Simulation summary

| formula | space group | functional | result |
|---|---|---|---|
| Na2LiHgF6 | P1 | r²SCAN | effective mass of holes in a direction inclined at 16° to [11̄1̄] 2.4 m₀; effective mass of holes in a direction inclined at 12° to [11̄1] 7.9 m₀; effective mass of holes in a direction inclined at 19° to [111̄] 11 m₀ |
| MgCsPO₄ | #14 | r2SCAN shifted to the HSE06 gap | lowest photon energy with direct absorption coefficient α_dir ≥ 1 μm⁻¹ 7.89 eV; calculated offset of the absorption onset above the band gap 1.46 eV; lowest photon energy with direct absorption coefficient α_dir ≥ 10 μm⁻¹ 8.20 eV; 589 nm absorption coefficient due to k-conserving transitions 0.00 per μm; ideal solar cell efficiency for a 0.5 μm thick absorber with direct absorption only 0.0 % |
| Ni5O8 | Imm2 | r2SCAN+U | C11 277 GPa; C12 86.6 GPa; C13 103 GPa; C22 242 GPa; C23 129 GPa; C33 209 GPa |
| InAg₂Ac₂ | #65 | r²SCAN | reflectance at 450 nm 57 %; reflectance at 550 nm 55 %; reflectance at 633 nm 54 %; reflectance at 650 nm 54 % |